Crystal	Case	Functional	Remark	E_th for recoil ejection [eV]	Recoil threshold in units of the frozen-atom removal energy
α-cristobalite SiO2(101) with 4.9 single silanols per nm²	recoil ejection of H from the surface, hydrogen at the very top of the slab, attached through 1 H–O bond, recoiling perpendicularly outward, 0 K, 1.63 nm² cell	r²SCAN molecular dynamics	not checked against measurements	7.23	1.30
Si(111), with one CH3 on each top Si atom	recoil ejection of H from the surface, hydrogen at the very top of the slab, attached through 1 H–C bond, recoiling perpendicularly outward, 0 K, 1.15 nm² cell	r²SCAN molecular dynamics	this method missed its lab check on differences between elements' cohesive energies	5.13	1.11
Si0.5Ge0.5(100)-(2×1), with one H on each dimer atom, then modified (H replaced by F: 6.5 per nm²)	recoil ejection of SiF3 from the surface, outward momentum normal to the surface imparted to the entire SiF3 moiety, attached via 1 Si–Ge bond with its Si lying 0.98 Å beneath the topmost atom, 1.22 nm² simulation cell, 0 K	r²SCAN molecular dynamics	not checked against measurements; may be off, as the trajectory didn't conserve energy well; the threshold for a recoil of one of its atoms alone could be quite different	3.50	1.24
clean Cu(111) surface after addition of 1.5 Br/nm²	recoil ejection of Br from the surface, momentum imparted along the outward normal to the topmost atom, Br, held to the surface by 3 Br-Cu bonds, 0.66 nm² surface cell at 0 K	r²SCAN molecular dynamics	this method missed its lab check on differences between elements' cohesive energies	3.37	1.05
β-Si3N4(0001) covered with OH (6.0 nm⁻²) and NH (6.0 nm⁻²)	recoil ejection of NH from the surface, T = 0 K, supercell area 1.50 nm², outward normal recoil of the whole NH species, with its N atom 1.35 Å deeper than the topmost atom and 2 N–Si bonds to the surface	r²SCAN molecular dynamics	not checked against measurements; may be off, as the trajectory didn't conserve energy well; the threshold for a recoil of one of its atoms alone could be quite different	11.1	1.47
fluorinated monoclinic HfO2(001), with 7.6 bridging F per nm²	recoil ejection of F from the surface, momentum imparted along the outward normal to the topmost atom, F, held to the surface by 2 F-Hf bonds, 1.06 nm² surface cell at 0 K	r²SCAN molecular dynamics	not checked against measurements; the fragment may still share charge with the slab where its flight was stopped	8.29	1.13
initially bare TiN(100), then modified (added O: 1.4 per nm²)	recoil ejection of O from the surface, kick along the outward normal to the O atom, which has 1 O-Ti bond to the surface and is outermost, 0.71 nm² cell at 0 K	r²SCAN molecular dynamics	not checked against measurements	8.13	1.07